Calculated properties

We ran r²SCAN on Mn1 O6 Po1 Sr1 in P312 and found that its ab-plane effective electron mass is 0.86 m_e and its electron effective mass along c is 2.1 m_e.